PbSnF4 (lead tin fluoride) (space group C2221), -2% (010) biaxial strain by r²SCAN → longest center-to-vertex distance in the Sn coordination polyhedron 2.259 Å, (010) out-of-plane strain 0.460 %
P2PtSe6Sn (space group C2), -0.5% strain applied along the [001] axis by rev-vdW-DF2 → longest center-to-vertex distance in the Sn coordination polyhedron 3.270 Å, average strain perpendicular to the loading direction 0.076 %
MnO8SnTa2 (space group C2/m), +0.8% (100) biaxial strain by GGA-PBEsol → longest center-to-vertex distance in the Sn coordination polyhedron 2.081 Å, (100) out-of-plane strain -0.749 %
Sr2RuSnO6 (space group C2/m), +0.5% uniaxial strain along [100] by GGA-PBEsol → longest center-to-vertex distance in the Sn coordination polyhedron 2.064 Å, average strain perpendicular to the loading direction -0.161 %